DFT results

Formula, Space group, System, Method, Remark, Work function φ [eV], experimental value
HfSTe, -, free-standing 2D crystal, PW91, doubtful, 4.76, -
orthorhombic copper germanium selenide, -, "(100) surface plane, 6.1 Å film", PBE+D3(BJ), -, 5.07, -
NiCoGe2, "Pmc21, No. 26", "(010) surface plane, 17.6 Å film", PBEsol, -, 4.49, -
Zr2HfN3, "Immm, No. 71", "(010) surface plane, 4.5 Å film", PBEsol, -, 2.67, -
O1-cobalt dioxide, "P-3m1, No. 164", "free-standing 2D crystal, 3 layers", r2SCAN+D3(BJ), -, 8.08, -
MoS2 (molybdenum disulphide), -, "substitutional Fe impurity at the Mo site in a sheet, 8.33% Fe", PW91, -, 4.98, -
PtPd2Ni3Si3, Amm2, "(010) surface, 5.2 Å film", PBEsol, -, 4.71, -
NiCoGeSi, "P21, No. 4", "(100) surface plane, 9.2 Å film", PBE, -, 4.66, -
marcasite-type ruthenium diantimonide, -, "(100) surface plane, 9.0 Å film", HSEsol, -, 4.88, -
NbWS4, Cm, "sheet, 1 layer", r2SCAN+rVV10+SOC, -, 6.06, -
VSe, P63/mmc, "(10-10) surface, 12.7 Å film", PBEsol, -, 4.58, -
WC-type tantalum mononitride, -, "(11-20) surface plane, 5.9 Å film", r2SCAN, -, 4.50, "TaN (phase not stated): work function 4.3 eV (film, approximate, gate metal)"
LaAlGe (lanthanum aluminum germanide), "I41md, No. 109", "(110) surface plane, 7.7 Å film", PBE, -, 3.55, -
NiRu, "P4/mmm, No. 123", "(110) surface plane, 9.1 Å film", PBEsol, -, 4.99, -
TiSi, Fm-3m, "(110) surface, 7.1 Å film", PBE, -, 4.25, -
PbSiGe2, "Pmn21, No. 31", "(100) surface plane, 10.5 Å film", PBE, -, 4.53, -